| Formula | Space group | Theory | Calculated rate of change of the minimum vertical gap with the natural logarithm of volume [eV] | Logarithmic volume derivative of the magnetic moment | Hydrostatic bulk modulus [GPa] |
|---|---|---|---|---|---|
| Fe2HfGe | Fm-3m | r²SCAN | 0.92 | 61.6 | 149 |